Compound & System & Method & Remark & Isotropic ⁶⁹Ga hyperfine coupling a [MHz] & Axial ⁶⁹Ga hyperfine coupling b (A∥ = a + 2b) [MHz] \\
\hline
GaN & Fe$_{i}$, charge +3, spin 5/2, about C3v symmetry, nucleus: Ga with 4 N at 1.84 to 2.15 Å and 1 Fe at 2.43 Å, 2.43 Å from the atom with the most spin, mean of 3 alike & DD-PBE0 on HSE06 geometries & the isotropic part lacks core polarization & -19.7 & -0.50 \\